Calculated properties

Crystal, Space group, Case, Functional, Remark, Result
amorphous Si3N4 with surface densities of 4.3 NH2 and 4.3 NH per nm², -, "reaction [C2H3O2]* + HfCp(NMe2)3 → NMe2* + [C2H3O2]Hf(C5H5)(NMe2)2 (HfCp(NMe2)3 = (cyclopentadienyl)tris(dimethylamido)hafnium) at a full inhibitor layer of acetic acid (bound by AcOH + NH2* → C2H3O2* + NH3; 4.3 per nm²), less one molecule per cell,, cell footprint 1.16 nm²", HSE06-D3(BJ)//r2SCAN+rVV10, not checked against measurements; its edge-sharing tetrahedra may be unusually reactive; one patch of a glass that a learned potential made; the slab has a lower form, adsorbed-product state energy with respect to the isolated reactants -0.86 eV
single interstitial Li atom in a-ZrO2, -, "q = +1 e, averaged over the simulation cells", r2SCAN+rVV10 on r2SCAN geometries, not checked against measurements; a learned potential made the glass, energy barrier to migrate 10 Å from the most stable site 2.29 eV
gaseous GaH(NMe2)2⁺, -, "doublet, cation of: bis(dimethylamido)hydridogallium", ωB97X-D3(BJ), -, zero-point vibrational energy (ZPVE) 4.651 eV
the reaction NiCp2* + H* → Ni(Cp)* + CpH* on Ni-terminated δ-Ni2Si(100) (axes b < a < c), -, -, r2SCAN+rVV10//rev-vdW-DF2, this method puts whole depositions too far uphill, "surface reaction energy ΔE, each adsorbate in its own cell -2.92 eV"
"Ca/h-BN free-standing monolayer with a pentagon-heptagon grain boundary, tilt angle 21.8°, homoelemental N-N bonds (one Ca atom)", -, at its adsorption site for approach from above, r2SCAN+rVV10, -, Bader partial charge of calcium 1.51 e; μ_Ca (Hirshfeld) 0.00 μB; total magnetic moment 0 μB; distance of closest approach between Ca and N atoms 2.11 Å; distance of closest approach between Ca and B atoms 2.40 Å
one Sr adatom on unsupported graphene with a tri-vacancy, -, -, rev-vdW-DF2 on r2SCAN+rVV10 geometries, not checked against measurements; the saddle is unconfirmed; assumes that the spin changes freely; leaving the opening costs more, energy barrier for passing through the monolayer from the landing site 3.00 eV
SiH2OC(CH3)(CHC(CH3)(O)) surface species on Co(0001), -, -, rev-vdW-DF2, -, q_Bader(ads) -0.64 e; adsorption-induced work function change at a coverage of one adsorbate per 0.85 nm² -0.77 eV; highest harmonic vibrational frequency of the adsorbate 3089 cm-1
Cu3Au-type TiIr3, -, -, r2SCAN + spin-orbit coupling + Boltzmann transport, the same calculation in r2SCAN missed its lab check, "electron mean free path at 295 K, ρλ/ρph 6.10 nm; current-weighted average mean free path of electrons at 295 K 7.22 nm"
an extra In atom in amorphous Al2O3, -, "charge +3, Fermi level at mid-gap, mean over cells' lowest sites", r²SCAN, not checked against measurements; a learned potential made the glass, solution energy relative to bulk In 2.29 eV; solution energy referenced to the isolated In atom -0.11 eV
"SiH3CH3/PtSi(011), Si-terminated, axes b < a < c", -, -, detailed balance with unit sticking on optB88-vdW//rev-vdW-DF2, the same calculation in rev-vdW-DF2 missed its lab check on binding energies, log10 of the desorption rate constant in s⁻¹ at 200 °C 11.1; log10 of the desorption rate constant in s⁻¹ at 300 °C 11.7; log10 of the desorption rate constant in s⁻¹ at 400 °C 12.0
Ir(001)/wz-AlN(0001)/Ir(001) heterostructure under short-circuit conditions, -, "8 cation planes in the film, lattice mismatch taken up by straining the fcc iridium, sharp-interface monodomain model", PBEsol on r2SCAN+rVV10 geometries, not checked against measurements, out-of-plane internal field E_int in the film (positive if parallel to the polarization) 2.9 MV/cm
gas-phase dissociation Rh(hfac)(C2H4)2 → Rh(hfac)(C2H4) + C2H4, -, hfac: hexafluoroacetylacetonato, r2SCAN-D4//ωB97X-D3(BJ), not checked against measurements, energy required to break the bond at T = 0 K 1.96 eV
wurtzite AlN, "P63mc, No. 186", "nitrogen-site germanium, N↑ − N↓ equivalent to 1 μB at q = 0 and 0 μB at q = -1", HSE, "such barriers missed their lab check, and real ones can be far lower", "height of the crossing point above the initial-state minimum in the configuration coordinate diagram, electron capture at q = 0 1.34 eV; Marcus barrier height for electron trapping at the defect with charge 0 1.33 eV; Marcus barrier for hole capture in charge state -1 1.79 eV"
underdense amorphous InGaZnO4 of density 5.53 g/cm³, -, "In atom (bonded to 5 O; 3.08 Å from the defect) at an O vacancy (charge +2; the missing O was bonded to 3 In and 1 Ga; nearest metals Ga at 2.1 Å, In at 2.4 Å, In at 2.4 Å, In at 2.6 Å and In at 3.1 Å)", r²SCAN, "such values missed their lab check, which had only other elements; a learned potential made the glass", ¹¹⁵In quadrupolar coupling constant C_Q -214 MHz; EFG asymmetry parameter η 0.03
the gas-phase ion-pair formation e⁻ + Si(OH)3(OEt) → Si(OH)3⁻ + OEt⁺ (rearranged) + e⁻, -, -, ωB97M-V//ωB97X-D3(BJ), not checked against measurements, thermochemical threshold at 0 K 10.14 eV
the aqueous equilibrium [Cr(C3H4N2)(H2O)5]³⁺ ⇌ [Cr(C3H4N2)(OH)(H2O)4]²⁺ + H⁺, -, "ligand, in any protonation state: imidazole", r2SCAN-D4/SMD//B3LYP-D4 with no outer waters and a literature proton hydration energy, the same calculation in ωB97M-V/SMD missed its lab check; the method's mean absolute error on like measurements is 4.0 log units, pKa (25 °C) -3.9
HfN, "Fm-3m, No. 225", "randomly placed C atoms on N sites, 12% of N sites, equivalent to 5.8 per 100 total lattice sites", r2SCAN on PBEsol geometries, -, "g(EF), electronic density of states per atom at the Fermi level 0.30 states/(eV atom)"
Si36N22C28H54 model of a-SiCN:H at 39 at% H, -, "one CO molecule, at the minimum-energy site of one simulation cell, centre 2.78 Å from the closest atom of the guest-free glass, closest contact C···H = 2.69 Å", rev-vdW-DF2 on r2SCAN+rVV10 geometries, "not checked against measurements; the glass is a bond-switching model; for the intact gas, which may also react with the glass", energy of solution from the gas phase (negative if energetically favourable) -0.29 eV
"diamond(100)(2×1) + 11.9 F/nm², adsorbed on the bare symmetric-dimer surface", -, "removal of one surface atom as CF2(g), simulation cell with a 1.01 nm² cross-section parallel to the surface", rev-vdW-DF2//r2SCAN+rVV10, not checked against measurements; an upper bound; r2SCAN+rVV10's magnetism here may be an artefact, "lowest removal energy found among the sites, with any ligands supplied by the surface 7.45 eV"
"In-Ga-Zn oxide (amorphous, 4:2:3 metal atomic ratio)", -, "Zn atom (bonded to 4 O; 3.57 Å from the defect) at interstitial H (charge -1; as H on metal; nearest metals Zn at 1.6 Å, In at 2.1 Å, In at 2.9 Å, In at 3.0 Å and In at 3.1 Å)", HSE06 on r2SCAN geometries, such values missed their lab check; a learned potential made the glass; usually not the lowest form at this charge, electric quadrupole interaction constant C_Q(⁶⁷Zn) -30.4 MHz
amorphous SiO2 surface bearing 4.1 OH groups per nm², -, "reaction O-[C4H12NSi]* + Hf(NO3)4 → O-Hf(NO3)3* + [C4H12NSi]NO3 at a full inhibitor layer of bis(dimethylamino)dimethylsilane (bound by SiMe2(NMe2)2 + H* → SiC4H12N* + C2H7N; 2.1 per nm²), less one molecule per cell,, in-plane cell area 1.45 nm², pressure of the gas 10 Pa", transition-state theory on HSE06-D3(BJ)//r2SCAN+rVV10, not checked against measurements; one patch of a glass that a learned potential made; the reference layer relaxed to a lower form; the slab has a lower form; with estimated vibrations, "log₁₀ of the net reaction rate per surface site (s⁻¹) at 150 °C, side reactions ignored -20.1; log₁₀ of the net reaction rate per surface site (s⁻¹) at 250 °C, side reactions ignored -16.8; log₁₀ of the net reaction rate per surface site (s⁻¹) at 350 °C, side reactions ignored -14.5"
gas-phase ion-pair formation e⁻ + SnMe3(OMe) → SnMe2(OMe)⁺ + CH3⁻ + e⁻, -, -, B2GP-PLYP-D3(BJ)//ωB97X-D3(BJ), not checked against measurements, thermochemical threshold at 0 K 9.39 eV
tin impurity at the (10-12)[1-210] symmetric tilt boundary in hexagonal close-packed ruthenium, -, area per solute atom of 0.69 nm², r²SCAN, only its sign was checked against measurements, "change in ideal work of separation per segregant atom, Rice-Wang thermodynamic model, segregant remaining at its as-fractured site (negative if embrittling) -0.95 eV; ΔW_sep (solute at its as-cleaved surface site) -0.22 J m⁻²"
amorphous In2O3, -, "O atom (bonded to 3 In; to 4 In without the defect; 2.65 Å from the defect) at an O vacancy holding two H (charge +2; as one H on metal and a hydroxyl; the missing O was bonded to 4 In; nearest metals In at 2.1 Å, In at 2.5 Å, In at 2.8 Å, In at 2.9 Å and In at 3.5 Å)", LAK on r2SCAN geometries, such values missed their lab check; a learned potential made the glass, ¹⁷O quadrupole coupling constant (C_Q) 4.44 MHz
elementary reaction Ta(NH)I2* + H* → Ta(NH)I* + HI* on ε-TaN(10-11) with N termination, -, -, optB88-vdW//rev-vdW-DF2, "the same calculation in rev-vdW-DF2 missed its lab check; no saddle, and the path may rise further", E_max(proposed path) − ΣE(separately adsorbed reactants) 2.84 eV
half-monolayer (2×1) phase of O in triply coordinated sites on Mo(110), -, "C atom (bonded to 3 H and C; C-C 1.52 Å; one of 2 alike) of intact adsorbed GaEt3, coverage 0.89 × 10¹⁴ cm⁻²", RPBE ΔSCF on r2SCAN+rVV10 geometries, "its lab check passed, but had no case like this; at best metastable, as a reacted form is lower", C 1s core-level binding energy relative to EF (calibrated against one experimental peak) 283.83 eV
amorphous In-Zn oxide (In:Zn = 1:3), -, "O atom (bonded to 1 In and 3 Zn; to 1 In and 4 Zn without the defect; 2.96 Å from the defect) at interstitial H (charge -1; as a hydroxyl; nearest metals Zn at 2.2 Å, Zn at 2.3 Å, In at 2.5 Å, In at 2.6 Å and In at 2.6 Å)", HSE06 on r2SCAN geometries, "such values missed their lab check; a learned potential made the glass; it may ionize in a larger cell; metals trap two of the electrons, and in HSE06 such forms are almost never as stable as charge +1; includes a lasting rearrangement of the glass", ¹⁷O quadrupole coupling constant (C_Q) 2.13 MHz
bcc W(100) with one adsorbed Al atom per cell, -, 161 Å² surface cell, r²SCAN, the bare face reconstructs in this cell, "mean W-Al bond length at the interface with the substrate, added-atom bonds only 2.71 Å"
KNb4O5F, "P4/mmm, No. 123", r²SCAN geometry, HSE06 + Boltzmann transport with a constant mean free path, the same calculation in r2SCAN missed its lab check; a component's sign depends on the scattering that is assumed; so anisotropic that a polycrystal's value can lie far from the mean, "low-field ordinary Hall constant at 295 K for a field applied along the a direction (positive if hole-like) -4.04 ×10⁻¹⁰ m³/C; ordinary weak-field Hall coefficient at 295 K with the field along the c axis (negative for electron-like carriers) 0.322 ×10⁻¹⁰ m³/C; ordinary Hall coefficient R0 in the weak-field limit at 295 K, averaged over directions (negative for electron-like carriers) -2.58 ×10⁻¹⁰ m³/C"
complexation equilibrium [Al(C2H5NO2)(OH)(H2O)4]²⁺ + C2H4NO2⁻ ⇌ [Al(C2H4NO2)2(H2O)2]⁺ + 3 H2O in water, -, "ligand, in any protonation state: glycinate", ωB97M-V/SMD//B3LYP-D4 with no outer waters, this method missed its lab check; the method's mean absolute error on like measurements is 8.1 log units, decadic logarithm of the complexation constant at 25 °C 17.8; standard molar Gibbs energy of reaction at 25 °C -101.6 kJ mol⁻¹
antipolar orthorhombic Pbca ZrO2 with cation fractions of 3.12% yttrium and 3.12% tantalum, -, "fully relaxed Zr30YTaO64 supercell, one special quasi-random structure", HSE06 on r2SCAN+rVV10 geometries, not checked against measurements, theoretical band gap (counting any defect levels) 5.27 eV
"bare Si(100), with buckled dimers (p(2×2))", -, "one impact of a neutral 5 eV F atom, incident along the normal, on a line that passes 1.79 Å from Si at the top and 0.84 Å from Si 1.4 Å below the top, slab at 0 K, depths below the host's highest atom, negative above it", r2SCAN molecular dynamics, "the total energy wasn't well conserved; one trajectory, not a mean", potential energy gain after 1.2 fs -0.99 eV; potential energy gain after 9.1 fs -1.57 eV; potential energy gain after 16.6 fs -2.60 eV; potential energy gain after 23.6 fs -3.57 eV; potential energy gain after 30.6 fs -1.54 eV; potential energy gain after 32.9 fs -0.84 eV